{"compound": "zinc blende BAs", "system": "interstitial Co atom, q = +1, 2 unpaired spins", "method": "r²SCAN", "Co self-force constant (same in all directions) [eV/Å²]": 9.0}